Calculated properties

alumina (Al2O3) [R-3c], corundum-type, [2-1-13] tensile loading, remaining stresses kept at zero
functional: RPBE
Cauchy stress at 10% tensile strain: 19.5 GPa
Cauchy stress at 12.5% tensile strain: 15.6 GPa

fluorinated w-ZnO(10-10) (11.9 F/nm²), ligand transfer F* + SOCl2 → Cl* + SOFCl, which hands Cl to a top Zn atom (originally bonded to 4 F and 1 O), in-plane supercell area: 1.34 nm2
functional: rev-vdW-DF2//r2SCAN+rVV10
remark: r2SCAN+rVV10 missed its lab check on barriers; the product has a lower form; the surface is metastable, as it has a lower form
maximum energy climb along the path through desorption, from any state to a later one: 0.82 eV

splitting of Al(C2H5)F* into AlF* + C2H5* on the mixed aluminum/rhodium-terminated RhAl(110) surface
functional: optB88-vdW//rev-vdW-DF2
remark: the same calculation in rev-vdW-DF2 missed its lab check
E_TS − E_IS, with the adsorbed reactant as initial state: 0.69 eV

Si [Fd-3m], recoiling Si atom, bonded to 4 Si, 144-atom cell at 0 K, kicked along [0.83 -0.98 -1], 5° from pointing at a bonded neighbour, on a line that passes 0.2 Å from the Si atom 2.4 Å ahead
functional: r2SCAN molecular dynamics
remark: not checked against measurements; may be too low, as the damage wasn't relaxed; from the kinematics of one head-on collision with a free atom
E_min of Xe ions to transfer E_d (any surviving defect): 23.6 eV
E_min of electrons to transfer E_d (any surviving defect): 153 keV

InGaZnO4 in the amorphous phase, Ga atom (with a share of the trapped electrons; neighbours O at 1.84, 1.88 and 1.96 Å; nearest metal Zn at 2.66 Å; 1.52 Å from the defect) at an O vacancy (charge 0; the missing O was bonded to 1 In, 1 Ga and 2 Zn; nearest metals Ga at 1.5 Å, Zn at 1.7 Å, In at 2.3 Å, Zn at 2.6 Å and Zn at 3.3 Å)
functional: DFT (r2SCAN)
remark: such values missed their lab check; a learned potential made the glass
⁷¹Ga quadrupolar coupling constant C_Q: 16.2 MHz
η (EFG): 0.21

vanadium occupying one Mo lattice site in 2H-MoS2 (free-standing monolayer, ε_xx = ε_yy = +2%)
functional: r2SCAN+rVV10
remark: a lower bound, as the guest's own compounds aren't counted; not checked against measurements
E_form of the neutral defect, Mo-rich, V reference: bcc bulk: 0.09 eV
E_form of the neutral defect, S-rich, V reference: bcc bulk: -2.64 eV

gaseous SiH2, name: silylene
functional: r2SCAN-D4//ωB97X-D3(BJ)
adiabatic ionization potential: 8.87 eV

amorphous oxide of Ga and Zn in the atomic ratio 1:1, O atom (bonded to 1 Ga and 3 Zn; 3.20 Å from the defect) at an O vacancy holding two H (charge 0; as two H on metals; the missing O was bonded to 2 Ga and 2 Zn; nearest metals Ga at 1.9 Å, Zn at 2.3 Å, Zn at 2.7 Å, Zn at 3.0 Å and Ga at 3.0 Å)
functional: DFT (r2SCAN)
remark: not checked against measurements; a learned potential made the glass; with the core hole its sign may differ
initial-state O 1s binding energy relative to the average for oxygen in the defect-free film: 0.35 eV
initial-state contribution to the O 1s binding energy shift, referenced to the same atom with no defect present: -0.01 eV

4H-silicon carbide [P6_3mc], C self-interstitial, N↑ − N↓ equivalent to 1 μB at q = -1 and 0 μB at q = -2
functional: hybrid DFT (HSE06)
(−/2−) defect level above the top of the valence band: 2.75 eV
(−/2−) defect level below the bottom of the conduction band: 0.39 eV

reaction SiClOCH(CH2N(CH3)2)(CH3)* → SiOCH(CH2N(CH3)2)(CH3)* + Cl* on Ni/Si-terminated NiSi(010) (axes b < a < c)
functional: harmonic transition-state theory on rev-vdW-DF2
remark: this method missed its lab check on barriers; the surface itself rearranges
log10(k_f/s⁻¹) at 200 °C: 8.6
log10(k_f/s⁻¹) at 300 °C: 9.3
log10(k_f/s⁻¹) at 400 °C: 9.8
lg(k_rev/s⁻¹) at 300 °C, site-normalised, unit coverages: 7.4

the reaction NiCp2(g) + 2 SiH4(g) → NiSi2(s) + 2 CpH(g) + 3 H2(g)
functional: rev-vdW-DF2
remark: this method missed its lab check, putting depositions too far uphill
electronic energy of reaction: -2.35 eV
ΔG at 200 °C with each gas at 1 bar: -3.37 eV
ΔG at 300 °C with each gas at 1 bar: -3.58 eV
ΔG at 400 °C with each gas at 1 bar: -3.80 eV

β-silicon nitride [P6_3/m], B in an interstitial position, +1 charge state, excluding phonon scattering by free carriers, isotropic average
functional: HSE06 (partly with r2SCAN force constants) + T-matrix and Boltzmann transport
remark: the same calculation in r2SCAN missed its lab check on dopants that give free carriers; the defect's scattering is probably a little low; this method makes the pure crystal's conductivity far too high
lattice thermal conductivity at room temperature for a defect concentration of 1 × 10¹⁷ cm⁻³: 204 W/(m·K)
lattice thermal conductivity at room temperature for a defect concentration of 1 × 10¹⁸ cm⁻³: 201 W/(m·K)
lattice thermal conductivity at room temperature for a defect concentration of 1 × 10¹⁹ cm⁻³: 180 W/(m·K)
lattice contribution to the thermal conductivity at room temperature with 1 × 10²⁰ defects per cm³: 109 W/(m·K)
lattice part of the thermal conductivity at room temperature with 1 × 10²¹ defects per cm³: 45.7 W/(m·K)

pre-reaction complex of the gas-phase protolysis MoCl5 + HN(CH3)2 → Mo(N(CH3)2)Cl4 + HCl, in the doublet electronic state
functional: ωB97X-D3(BJ)
entropy with respect to the infinitely separated reactants (298 K, 1 bar): -179.4 J/(mol K)
Hirshfeld group charge Q of the atoms originating from the first reactant: -0.20 e
integrated spin density on the atoms of reactant 1: 0.99

amorphous indium gallium zinc oxide with an atomic ratio of In:Ga:Zn = 2:1:1, In atom (bonded to 6 O; 3.14 Å from the defect) at interstitial H (charge -1; as H on metal; nearest metals Zn at 1.7 Å, Zn at 1.8 Å, In at 2.1 Å, In at 3.1 Å and In at 3.3 Å)
functional: HSE06 on r2SCAN geometries
remark: such values missed their lab check, which had only other elements; a learned potential made the glass; usually not the lowest form at this charge; the sign means little, as η is near 1
C_Q (e²qQ/h) of ¹¹⁵In: 149 MHz

Nb (single atom) / free-standing pristine 1L GaS
functional: RPBE on r2SCAN+rVV10 geometries
remark: not checked against measurements; the top is a crossing of two electronic states; a trap on the path costs more to leave; the highest hop lies on one face, not in the crossing
permeation barrier across the sheet, referenced to the landing site: 0.15 eV

gas-phase dissociative ionization e⁻ + TiF4(NMe3) → TiF4 + NMe3⁺ + 2 e⁻
functional: r2SCAN-D4//ωB97X-D3(BJ)
remark: not checked against measurements
thermochemical onset at 0 K: 8.43 eV